Ga₀.₇₅V₁.₂₅O₃ [No. 15], random solid solution by HSE06 -> calculated bandgap 2.51 eV
GaAs₀.₁₀₇P₀.₈₉₃ [No. 186], random solid solution by HSE06 -> calculated bandgap 2.08 eV